Compound  Symmetry  System  Theory  Remark  Result
C18H14O2S2  P-1  at 1 GPa  r2SCAN+rVV10  -  reciprocal of the direction-averaged inverse hole effective mass 1.451 mₑ
ordered Sc$_{0.6}$Ga$_{0.4}$N  #119  -1.2% biaxial strain in the (001) plane  SCAN+rVV10  -  reciprocal of the direction-averaged inverse hole effective mass 0.993 mₑ
Ti2Si5C7  R3m  -  GFN1-xTB (tight binding)  -  reciprocal of the direction-averaged inverse hole effective mass 1.502 mₑ
Sc$_3$InO$_6$  #146  -  DFT (r2SCAN)  doubtful  reciprocal of the direction-averaged inverse hole effective mass 2.368 mₑ
BaLaPSe  #160  on the lattice of SrLaPSe  PBEsol+D3(BJ)  -  reciprocal of the direction-averaged inverse hole effective mass 0.534 mₑ
actinium(III) oxide (Ac$_2$O$_3$)  #164  -3% biaxial strain in the (0001) plane  OFR2  -  reciprocal of the direction-averaged inverse hole effective mass 1.125 mₑ; energy difference ΔE with respect to the unstrained lattice 23.75 meV/atom; mean biaxial stress (tension positive) -7.187 GPa
K$_2$SiBr$_6$  #87  -  hybrid DFT (HSE06)  doubtful  reciprocal of the direction-averaged inverse hole effective mass 1.376 mₑ
BaSi7P10  P1  +0.8% biaxial strain in the (001) plane  DFT (r2SCAN)  doubtful  reciprocal of the direction-averaged inverse hole effective mass 1.314 mₑ
CdHg2Zn2Se5  R3m  R3m order with 12% unlike pairs  DFT (r2SCAN)  doubtful: the gap is so narrow that the bands may be inverted  reciprocal of the direction-averaged inverse hole effective mass 0.125 mₑ
W$_3$Se$_3$S$_2$Te  #8  +6.75% shear strain between [100] and [010]  GFN1-xTB (tight binding)  doubtful: it relaxed to a cell whose proportions differ from the given one's by over 8%  reciprocal of the direction-averaged inverse hole effective mass 0.546 mₑ; energy difference ΔE with respect to the unstrained lattice 21.87 meV/atom; shear stress component 5.745 GPa
skippenite (Bi2Se2Te)  R-3m  +3.6% uniaxial strain along [0001]  r2SCAN+D3(BJ)  doubtful: two programs disagree under rev-vdW-DF2  reciprocal of the direction-averaged inverse hole effective mass 0.597 mₑ
B$_2$PAs  #160  +1.2% biaxial strain in the (10-10) plane  WC  -  reciprocal of the direction-averaged inverse hole effective mass 0.258 mₑ
sulphur trioxide (SO$_3$)  #14  +2% uniaxial strain along [001]  rev-vdW-DF2  -  reciprocal of the direction-averaged inverse hole effective mass 3.944 mₑ; energy difference ΔE with respect to the unstrained lattice -0.081 meV/atom; σ (uniaxial, tension positive) 0.363 GPa
Li$_2$Lu$_2$Pd$_2$PbSi  #160  -  mTASK  -  reciprocal of the direction-averaged inverse hole effective mass 0.167 mₑ
CaSnO3  R-3  +0.75% shear strain between [0001] and [1-100]  DFT (PBEsol)  doubtful  reciprocal of the direction-averaged inverse hole effective mass 2.147 mₑ
Sn$_2$HfS$_4$Se$_2$  #12  -  SG4  doubtful: the gap is so narrow that the bands may be inverted  reciprocal of the direction-averaged inverse hole effective mass 0.330 mₑ
PbTi$_2$SnO$_6$  #38  -1% uniaxial strain along [100]  hybrid DFT (HSE06)  doubtful  reciprocal of the direction-averaged inverse hole effective mass 0.640 mₑ
zinc-blende magnesium telluride  -  -  DFT (LDA)  -  reciprocal of the direction-averaged inverse hole effective mass 0.396 mₑ; polycrystalline shear modulus in the Voigt-Reuss-Hill approximation 11.38 GPa; VRH-averaged elastic modulus E 31.10 GPa; c$_{11}$ 48.17 GPa; c$_{12}$ 34.26 GPa
C19Cr2Fe3O19Sb2  P-1  -1% uniaxial strain along [010]  rVV10  doubtful: the cell isn't fully relaxed  reciprocal of the direction-averaged inverse hole effective mass 4.007 mₑ; energy difference ΔE with respect to the unstrained lattice 0.120 meV/atom; σ (uniaxial, tension positive) -0.163 GPa
ordered GaTe$_{0.25}$Se$_{0.75}$  #8  +1.6% uniaxial strain along [010]  rev-vdW-DF2  -  reciprocal of the direction-averaged inverse hole effective mass 0.150 mₑ; energy difference ΔE with respect to the unstrained lattice 1.440 meV/atom; σ (uniaxial, tension positive) 1.131 GPa
CaPb$_2$S$_3$  #164  -  DFT (LDA)  -  reciprocal of the direction-averaged inverse hole effective mass 0.217 mₑ; polycrystalline shear modulus in the Voigt-Reuss-Hill approximation 35.99 GPa; VRH-averaged elastic modulus E 91.37 GPa; c$_{11}$ 109.2 GPa; c$_{12}$ 35.35 GPa; c$_{13}$ 51.45 GPa
CaB$_2$F$_8$  #164  -  DFT (LDA)  -  reciprocal of the direction-averaged inverse hole effective mass 5.115 mₑ
MgAg2SiTeSe3  Cm  -  DFT (r2SCAN)  doubtful  reciprocal of the direction-averaged inverse hole effective mass 0.703 mₑ
calcium orthovanadate (Ca$_3$V$_2$O$_8$)  #12  -  DFT (r2SCAN)  -  reciprocal of the direction-averaged inverse hole effective mass 2.352 mₑ